According to r2SCAN, the V(W)-H(i) complex in 2H-tungsten diselenide (2H, expt. lattice, -1 charge state) (remark: the ground state's spin is unsure) has a Se Bader charge (one atom, 4.6 Å from the defect center) of -0.54 e, a W Bader charge (one atom, 4.8 Å from the defect center) of 1.06 e and a W Bader charge (one atom, 5.7 Å from the defect center) of 1.06 e.